Simulation summary

Compound	Theory	Remark	Grain boundary energy [J/m²]
the (10-15)[1-210] symmetric tilt grain boundary in hcp Ti	RPBE	the same calculation in r2SCAN missed its lab check	0.833